DFT results

| Formula | Case | Functional | Remark | Result |
|---|---|---|---|---|
| aqueous InF2(H2O)-OIn(OH)2(H2O) + H2O2 reaction (In–O cleaved, etchant O–O bond preserved, In2O3 cluster model) | plus 3 explicit H2O, etchant conc. 1 M, route beginning with attachment of the incoming group to the metal | ωB97M-V/C-PCM//B3LYP-D4 | this method missed its lab check; a structure keeps a stray imaginary mode; includes the metal's uptake of water; the metal may hold too few waters; forms with a further bridge, which can be much lower, were left out | free energy at 25 °C of the third activated complex (cleavage of the In-O bond) with the separated reactants taken as zero -54.0 kJ mol⁻¹ |
| the aqueous cleavage of the Si-N bond of Si(NHSiH3)(OH)2-NHSiH3 (a cluster model of silicon nitride) by OH⁻ with N(CH3)4⁺ | 3 further explicit waters, etchant at 1 mol/L, its parts already together, associative path | ωB97M-V/C-PCM//B3LYP-D4 | this method missed its lab check; in ωB97M-V/SMD it lies below a neighboring minimum, so is no barrier from that side | ΔG‡ for Si-N cleavage with H transfer via TS3 measured from the separated reactants at 25 °C 35.9 kJ mol⁻¹ |
| the aqueous cleavage of the Si-Si bond of Si(OH)3-Si(SiH3)2GeH3 (a cluster model of SiGe) by HF | 3 further explicit waters, etchant at 1 mol/L, associative path | r2SCAN-D4/SMD//B3LYP-D4 | this method missed its lab check; in ωB97M-V/SMD it lies below a neighboring minimum, so is no barrier from that side | Gibbs energy ΔG of transition state 3 (hydrogen transfer step) with respect to infinitely separated reactants at 25 °C 11.4 kJ mol⁻¹ |
| aqueous cleavage of the Si-N bond of Si(OSi(OH)3)(OH)2-NHSiH3 (a cluster model of nitride with silica on it) by water (helped by NH3) | explicit solvation by 3 further H2O, 1 mol dm⁻³ etchant, by an associative mechanism | ωB97M-V/C-PCM//B3LYP-D4 | this method missed its lab check; in ωB97M-V/SMD it lies below a neighboring minimum, so is no barrier from that side | free energy at 25 °C of the third activated complex (cleavage of the Si-N bond) with the separated reactants taken as zero 19.4 kJ mol⁻¹ |
| water attack on B(OH)2–OSi(OH)3 with B–O bond rupture in the aqueous phase (molecular model of borosilicate glass) | pure water, 2 explicit water molecules added, via the associative pathway | LC-ωPBE-D3(BJ)/SMD//B3LYP-D4 | this method missed its lab check; in ωB97M-V/SMD it lies below a neighboring minimum, so is no barrier from that side | Gibbs energy ΔG of transition state 3 (hydrogen transfer step) with respect to infinitely separated reactants at 25 °C 59.7 kJ mol⁻¹; relative Gibbs free energy of transition state 4 at 25 °C (B–O bond cleavage and H transfer, separated reactants = 0) 60.6 kJ mol⁻¹ |
| H3PO4-assisted water attack on B(OH)F–OSi(OH)3 with B–O bond rupture in the aqueous phase (molecular model of borosilicate glass) | explicit solvation by 3 further H2O, 1 mol dm⁻³ etchant, by an associative mechanism | r2SCAN-D4/SMD//B3LYP-D4 | this method missed its lab check | Gibbs energy ΔG of transition state 3 (hydrogen transfer step) with respect to infinitely separated reactants at 25 °C 18.6 kJ mol⁻¹; free energy of adduct intermediate IM3 with respect to the isolated reactants at 25 °C 13.0 kJ mol⁻¹ |
| the aqueous cleavage of the Si-O bond of SiF3-OSiH3 (a cluster model of SiO2) by F⁻ | 6 further explicit waters, etchant at 1 mol/L, associative path | ωB97M-V/C-PCM//B3LYP-D4 | this method missed its lab check; in ωB97M-V/SMD it lies below a neighboring minimum, so is no barrier from that side | Gibbs energy ΔG of transition state 3 (hydrogen transfer step) with respect to infinitely separated reactants at 25 °C -16.2 kJ mol⁻¹; Gibbs free energy of the fourth transition state (H transfer) relative to the separated reactants at 25 °C -16.9 kJ mol⁻¹ |
| the aqueous cleavage of the Si-H bond of SiH-H on an edge of a ten-atom cage cut from silicon and capped with H, as on a (100) face (a cluster model of silicon) by OH⁻ with N(CH3)4⁺ | 3 further explicit waters, etchant at 1 mol/L, its parts already together, associative path | ωB97M-V/C-PCM//B3LYP-D4 | this method missed its lab check; in ωB97M-V/SMD it lies below a neighboring minimum, so is no barrier from that side | Gibbs energy ΔG of transition state 3 (hydrogen transfer step) with respect to infinitely separated reactants at 25 °C 37.8 kJ mol⁻¹ |
| acetic acid-assisted hydrolysis of the Si-N bond of Si(NHSiH3)2F-NHSiH3 (a cluster model of silicon nitride) in aqueous solution | explicit solvation by 3 further H2O, 1 mol dm⁻³ etchant, by an associative mechanism | r2SCAN-D4/SMD//B3LYP-D4 | this method missed its lab check; in ωB97M-V/SMD it lies below a neighboring minimum, so is no barrier from that side | Gibbs energy ΔG of transition state 3 (hydrogen transfer step) with respect to infinitely separated reactants at 25 °C 12.7 kJ mol⁻¹ |
| HF-induced splitting of SiF3-OSiH3 (SiO2 model cluster) at its Si–O bond under aqueous conditions | explicit solvation by 6 further H2O, 1 mol dm⁻³ etchant, by an associative mechanism | ωB97M-V/C-PCM//B3LYP-D4 | this method missed its lab check; in ωB97M-V/SMD it lies below a neighboring minimum, so is no barrier from that side | Gibbs energy ΔG of transition state 3 (hydrogen transfer step) with respect to infinitely separated reactants at 25 °C 3.7 kJ mol⁻¹ |
| HF-mediated Si-O bond rupture of Si(C(CH3)3)(OH)2-OSiH3 with H3O⁺ in aqueous solution, a cluster model of a low-dielectric-constant film or silane monolayer | 3 additional explicit water molecules, 1 M preassociated etchant, associative pathway | ωB97M-V/SMD//B3LYP-D4 | this method missed its lab check; in ωB97M-V/SMD it lies below a neighboring minimum, so is no barrier from that side | Gibbs energy ΔG of transition state 3 (hydrogen transfer step) with respect to infinitely separated reactants at 25 °C 52.8 kJ mol⁻¹; ΔG‡ of TS4 (Si–O bond scission) measured from the separated reactants at 25 °C 49.4 kJ mol⁻¹ |
| Si nitride Si-N scission by HF (SiF3-NHSiF3 cluster, aqueous phase) | explicit solvation by 3 further H2O, 1 mol dm⁻³ etchant, by an associative mechanism | r2SCAN-D4/SMD//B3LYP-D4 | this method missed its lab check; in ωB97M-V/SMD it lies below a neighboring minimum, so is no barrier from that side | Gibbs energy ΔG of transition state 3 (hydrogen transfer step) with respect to infinitely separated reactants at 25 °C -8.3 kJ mol⁻¹ |
| H3PO4-induced splitting of SiF3-OSi(OH)3 (SiO2 model cluster) at its Si–O bond under aqueous conditions | 1 extra explicit H2O, 1 M etchant, associative mechanism | PBE0-D3(BJ)/SMD//B3LYP-D4 | this method missed its lab check; in ωB97M-V/SMD it lies below a neighboring minimum, so is no barrier from that side | Gibbs energy ΔG of transition state 3 (hydrogen transfer step) with respect to infinitely separated reactants at 25 °C 31.2 kJ mol⁻¹ |
| reaction of SiF3-OH with H3PO4 in water that breaks the Si-O bond | explicit solvation by 3 further H2O, 1 mol dm⁻³ etchant, by an associative mechanism | ωB97M-V/C-PCM//B3LYP-D4 | this method missed its lab check; no saddle was found, so a constrained structure stands in for it | free energy at 25 °C of the third activated complex (cleavage of the Si-O bond) with the separated reactants taken as zero 39.7 kJ mol⁻¹ |
| aqueous cleavage of the Si-O bond of Si(OH)2-O in the ring Si(OH)2O(SiH2O)3 (a cluster model of SiO2) by HF with HCl | 3 additional explicit water molecules, 1 M preassociated etchant, associative pathway | ωB97M-V/SMD//B3LYP-D4 | this method missed its lab check; in ωB97M-V/SMD it lies below a neighboring minimum, so is no barrier from that side | Gibbs energy ΔG of transition state 3 (hydrogen transfer step) with respect to infinitely separated reactants at 25 °C 43.2 kJ mol⁻¹; ΔG‡ of TS4 (Si–O bond scission) measured from the separated reactants at 25 °C 39.1 kJ mol⁻¹ |
| aqueous-phase Si-N cleavage by HF + H3PO4 in Si(NH2)3-NHSiH3 (SiN cluster model) | 3 additional explicit water molecules, 1 M preassociated etchant, associative pathway | ωB97M-V/C-PCM//B3LYP-D4 | this method missed its lab check | ΔG‡ of TS3 for Si–O formation with H transfer at 25 °C, measured from the separated reactants -21.5 kJ mol⁻¹; free energy of adduct intermediate IM3 with respect to the isolated reactants at 25 °C -120.9 kJ mol⁻¹; Gibbs free energy of the fourth transition state (H transfer) relative to the separated reactants at 25 °C -85.1 kJ mol⁻¹ |